Crystal; Space group; System; Functional; Substitution energy [eV]
tetragonal Nb2Fe; I4/mcm; Co-on-Fe substitution (CoFe), 1 in 8; PBEsol; -0.3
orthorhombic strontium hafnate; Pnma; K-on-Sr substitution (KSr), 1 in 8; PBEsol; 4.7